Calculated properties

| Formula | Symmetry | Case | Functional | Static relative permittivity |
|---|---|---|---|---|
| SrCa3Sn2O8 | Pm, No. 6 | - | r²SCAN+D3(BJ)-ATM | 11.4 |
| Ba2SrWO6 | Fm-3m | on the lattice of Ba2SrSeO6 | r²SCAN+D3(BJ)-ATM | 39.8 |
| MgBeZn2Te4 | R3m, No. 160 | - | DFT (PBEsol) | 10.1 |
| CaHfV2O8 | I-4m2 | - | DFT (PBEsol) | 14.6 |